Computed values

When CaHAsO4·2H2O [Cc] is calculated with r2SCAN+rVV10, the elastic modulus c<sub>44</sub> is 16.9 GPa, the elastic modulus c<sub>55</sub> is 26.0 GPa, the elastic modulus c<sub>66</sub> is 9.0 GPa, the elastic modulus c<sub>15</sub> is -2.4 GPa, the elastic modulus c<sub>25</sub> is -2.7 GPa and the elastic modulus c<sub>35</sub> is -5.8 GPa.
When Pt<sub>3</sub>Si<sub>2</sub> [Cmcm] is calculated with DFT (r2SCAN), the elastic modulus c<sub>11</sub> is 226 GPa, the elastic modulus c<sub>12</sub> is 176 GPa, the elastic modulus c<sub>13</sub> is 186 GPa, the elastic modulus c<sub>22</sub> is 322 GPa, the elastic modulus c<sub>23</sub> is 201 GPa and the elastic modulus c<sub>33</sub> is 369 GPa.
We ran DFT (r2SCAN) on CuGaSTe [Cc] and found that its elastic modulus c<sub>11</sub> is 116 GPa, its elastic modulus c<sub>12</sub> is 31.0 GPa, its elastic modulus c<sub>13</sub> is 54.5 GPa, its elastic modulus c<sub>22</sub> is 115 GPa, its elastic modulus c<sub>23</sub> is 54.3 GPa and its elastic modulus c<sub>33</sub> is 95.7 GPa.
When C<sub>4</sub>H<sub>11</sub>AuBIN<sub>2</sub> [P-1] is calculated with r2SCAN+rVV10, the elastic modulus c<sub>11</sub> is 23.5 GPa, the elastic modulus c<sub>12</sub> is 6.2 GPa, the elastic modulus c<sub>13</sub> is 8.7 GPa, the elastic modulus c<sub>22</sub> is 28.8 GPa, the elastic modulus c<sub>23</sub> is 10.7 GPa and the elastic modulus c<sub>33</sub> is 20.3 GPa.
When Hf<sub>2</sub>P<sub>3</sub>Y [Immm] is calculated with DFT (r2SCAN), the elastic modulus c<sub>11</sub> is 230 GPa, the elastic modulus c<sub>12</sub> is 36.6 GPa, the elastic modulus c<sub>13</sub> is 123 GPa, the elastic modulus c<sub>22</sub> is 308 GPa, the elastic modulus c<sub>23</sub> is 36.7 GPa and the elastic modulus c<sub>33</sub> is 231 GPa.
We ran DFT (r2SCAN) on Rh<sub>3</sub>SiV<sub>12</sub> [Pmmm] and found that its elastic modulus c<sub>11</sub> is 421 GPa, its elastic modulus c<sub>12</sub> is 132 GPa, its elastic modulus c<sub>13</sub> is 129 GPa, its elastic modulus c<sub>22</sub> is 412 GPa, its elastic modulus c<sub>23</sub> is 136 GPa and its elastic modulus c<sub>33</sub> is 421 GPa.
We ran r2SCAN+U on Mn<sub>6</sub>O<sub>12</sub>Sr [C2/m] and found that its elastic modulus c<sub>44</sub> is 54.6 GPa, its elastic modulus c<sub>55</sub> is 41.3 GPa, its elastic modulus c<sub>66</sub> is 63.7 GPa, its elastic modulus c<sub>15</sub> is 41.5 GPa, its elastic modulus c<sub>25</sub> is 12.9 GPa and its elastic modulus c<sub>35</sub> is 13.9 GPa.
We ran r2SCAN+rVV10 on Sn3S4 [C2/m] and found that its elastic modulus c<sub>11</sub> is 78.2 GPa, its elastic modulus c<sub>12</sub> is 39.6 GPa, its elastic modulus c<sub>13</sub> is 22.7 GPa, its elastic modulus c<sub>22</sub> is 114 GPa, its elastic modulus c<sub>23</sub> is 23.9 GPa and its elastic modulus c<sub>33</sub> is 42.1 GPa.
We ran DFT (r2SCAN) on ErAuSn [P63mc] and found that its elastic modulus c<sub>11</sub> is 165 GPa, its elastic modulus c<sub>12</sub> is 89.4 GPa, its elastic modulus c<sub>13</sub> is 44.5 GPa, its elastic modulus c<sub>33</sub> is 128 GPa and its elastic modulus c<sub>44</sub> is 55.0 GPa.
When In<sub>5</sub>Mg<sub>4</sub>Ti [P4/mmm] is calculated with DFT (r2SCAN), the elastic modulus c<sub>11</sub> is 97.1 GPa, the elastic modulus c<sub>12</sub> is 34.6 GPa, the elastic modulus c<sub>13</sub> is 35.7 GPa, the elastic modulus c<sub>33</sub> is 88.9 GPa, the elastic modulus c<sub>44</sub> is 14.4 GPa and the elastic modulus c<sub>66</sub> is 29.9 GPa.
When B<sub>3</sub>Nb<sub>10</sub>Si<sub>3</sub> [Fmm2] is calculated with DFT (r2SCAN), the elastic modulus c<sub>44</sub> is 165 GPa, the elastic modulus c<sub>55</sub> is 167 GPa and the elastic modulus c<sub>66</sub> is 164 GPa.
We ran DFT (r2SCAN) on Cu2AlSe2S [Cc] and found that its elastic modulus c<sub>44</sub> is 18.2 GPa, its elastic modulus c<sub>55</sub> is 23.8 GPa, its elastic modulus c<sub>66</sub> is 29.6 GPa, its elastic modulus c<sub>15</sub> is 10.5 GPa, its elastic modulus c<sub>25</sub> is -10.5 GPa and its elastic modulus c<sub>35</sub> is -0.6 GPa.
We ran DFT (r2SCAN) on C15 CaPt<sub>2</sub> [Fd-3m] and found that its elastic modulus c<sub>11</sub> is 214 GPa, its elastic modulus c<sub>12</sub> is 115 GPa and its elastic modulus c<sub>44</sub> is 76.8 GPa.
We ran r2SCAN+U on Al<sub>2</sub>FeO<sub>12</sub>P<sub>3</sub> [P1] and found that its elastic modulus c<sub>44</sub> is 40.9 GPa, its elastic modulus c<sub>55</sub> is 14.7 GPa, its elastic modulus c<sub>66</sub> is 41.4 GPa, its elastic modulus c<sub>14</sub> is 0.5 GPa, its elastic modulus c<sub>15</sub> is 0.3 GPa and its elastic modulus c<sub>16</sub> is -1.5 GPa.
We ran r2SCAN+rVV10 on Cu<sub>2</sub>GeSeTe<sub>2</sub> [Imm2] and found that its elastic modulus c<sub>44</sub> is 36.1 GPa, its elastic modulus c<sub>55</sub> is 36.1 GPa and its elastic modulus c<sub>66</sub> is 18.6 GPa.
We ran DFT (r2SCAN) on ScIrGa3 [Pm-3m] and found that its elastic modulus c<sub>11</sub> is 195 GPa, its elastic modulus c<sub>12</sub> is 110 GPa and its elastic modulus c<sub>44</sub> is 75.0 GPa.
We ran DFT (r2SCAN) on LiGaMo2O8 [P-1] and found that its elastic modulus c<sub>44</sub> is 29.0 GPa, its elastic modulus c<sub>55</sub> is 39.6 GPa, its elastic modulus c<sub>66</sub> is 33.8 GPa, its elastic modulus c<sub>14</sub> is 7.1 GPa, its elastic modulus c<sub>15</sub> is 3.7 GPa and its elastic modulus c<sub>16</sub> is -7.9 GPa.
When C<sub>14</sub>H<sub>14</sub>CdN<sub>2</sub>O<sub>5</sub>S<sub>2</sub> [C2/c] is calculated with r2SCAN+rVV10, the elastic modulus c<sub>44</sub> is 5.7 GPa, the elastic modulus c<sub>55</sub> is 7.9 GPa, the elastic modulus c<sub>66</sub> is 4.2 GPa, the elastic modulus c<sub>15</sub> is -13.9 GPa, the elastic modulus c<sub>25</sub> is -2.1 GPa and the elastic modulus c<sub>35</sub> is 2.0 GPa.
When SeTeV [C2/m] is calculated with r2SCAN+rVV10, the elastic modulus c<sub>46</sub> is -4.9 GPa.
When SrIr2In5 [Immm] is calculated with DFT (r2SCAN), the elastic modulus c<sub>11</sub> is 81.5 GPa, the elastic modulus c<sub>12</sub> is 63.4 GPa, the elastic modulus c<sub>13</sub> is 46.9 GPa, the elastic modulus c<sub>22</sub> is 125 GPa, the elastic modulus c<sub>23</sub> is 68.7 GPa and the elastic modulus c<sub>33</sub> is 101 GPa.
When BaPd4B [Pnma] is calculated with DFT (r2SCAN), the elastic modulus c<sub>11</sub> is 163 GPa, the elastic modulus c<sub>12</sub> is 70.3 GPa, the elastic modulus c<sub>13</sub> is 88.6 GPa, the elastic modulus c<sub>22</sub> is 171 GPa, the elastic modulus c<sub>23</sub> is 68.4 GPa and the elastic modulus c<sub>33</sub> is 157 GPa.
When Ba<sub>3</sub>Fe<sub>2</sub>O<sub>5</sub>Te [P4/mmm] is calculated with DFT (r2SCAN), the elastic modulus c<sub>11</sub> is 144 GPa, the elastic modulus c<sub>12</sub> is 88.5 GPa, the elastic modulus c<sub>13</sub> is 51.6 GPa, the elastic modulus c<sub>33</sub> is 119 GPa, the elastic modulus c<sub>44</sub> is 50.6 GPa and the elastic modulus c<sub>66</sub> is 80.9 GPa.
When CuIn<sub>5</sub>Sr [P4/mmm] is calculated with DFT (r2SCAN), the elastic modulus c<sub>11</sub> is 78.4 GPa, the elastic modulus c<sub>12</sub> is 31.3 GPa, the elastic modulus c<sub>13</sub> is 32.7 GPa, the elastic modulus c<sub>33</sub> is 72.5 GPa, the elastic modulus c<sub>44</sub> is 8.5 GPa and the elastic modulus c<sub>66</sub> is 29.3 GPa.
We ran DFT (r2SCAN) on FeGeLaN [P4/nmm] and found that its elastic modulus c<sub>11</sub> is 171 GPa, its elastic modulus c<sub>12</sub> is 99.0 GPa, its elastic modulus c<sub>13</sub> is 78.6 GPa, its elastic modulus c<sub>33</sub> is 244 GPa, its elastic modulus c<sub>44</sub> is 72.4 GPa and its elastic modulus c<sub>66</sub> is 70.8 GPa.
When Ca<sub>2</sub>InMg<sub>3</sub> [R-3m] is calculated with DFT (r2SCAN), the elastic modulus c<sub>11</sub> is 69.5 GPa, the elastic modulus c<sub>12</sub> is 18.6 GPa, the elastic modulus c<sub>13</sub> is 17.2 GPa, the elastic modulus c<sub>33</sub> is 74.3 GPa, the elastic modulus c<sub>44</sub> is 24.2 GPa and the elastic modulus c<sub>14</sub> is 6.2 GPa.
When Ba2ZnAsN [P21/m] is calculated with r2SCAN+rVV10, the elastic modulus c<sub>46</sub> is -0.2 GPa.
We ran DFT (r2SCAN) on Au<sub>2</sub>LaMgZn<sub>2</sub> [P-3m1] and found that its elastic modulus c<sub>11</sub> is 146 GPa, its elastic modulus c<sub>12</sub> is 80.0 GPa, its elastic modulus c<sub>13</sub> is 57.6 GPa, its elastic modulus c<sub>33</sub> is 102 GPa, its elastic modulus c<sub>44</sub> is 4.7 GPa and its elastic modulus c<sub>14</sub> is 1.9 GPa.
When CoMn<sub>2</sub>Ru [Imm2] is calculated with DFT (r2SCAN), the elastic modulus c<sub>44</sub> is 26.5 GPa, the elastic modulus c<sub>55</sub> is 124 GPa and the elastic modulus c<sub>66</sub> is 143 GPa.
When CaHfO<sub>3</sub> [Imma] is calculated with DFT (r2SCAN), the elastic modulus c<sub>44</sub> is 85.0 GPa, the elastic modulus c<sub>55</sub> is 102 GPa and the elastic modulus c<sub>66</sub> is 90.0 GPa.
We ran r2SCAN+rVV10 on SiTa<sub>2</sub>Te<sub>4</sub> [P2<sub>1</sub>/c] and found that its elastic modulus c<sub>11</sub> is 154 GPa, its elastic modulus c<sub>12</sub> is 40.8 GPa, its elastic modulus c<sub>13</sub> is 9.0 GPa, its elastic modulus c<sub>22</sub> is 162 GPa, its elastic modulus c<sub>23</sub> is 12.8 GPa and its elastic modulus c<sub>33</sub> is 36.7 GPa.
When AgCs<sub>2</sub>NbSe<sub>4</sub> [Fddd] is calculated with r2SCAN+rVV10, the elastic modulus c<sub>44</sub> is 2.6 GPa, the elastic modulus c<sub>55</sub> is 2.7 GPa and the elastic modulus c<sub>66</sub> is 13.5 GPa.
We ran r2SCAN+rVV10 on Al<sub>2</sub>MgSe<sub>3</sub>Te [P1] and found that its elastic modulus c<sub>24</sub> is -4.8 GPa, its elastic modulus c<sub>25</sub> is -1.5 GPa, its elastic modulus c<sub>26</sub> is 0.4 GPa, its elastic modulus c<sub>34</sub> is -3.1 GPa, its elastic modulus c<sub>35</sub> is -3.7 GPa and its elastic modulus c<sub>36</sub> is 0.2 GPa.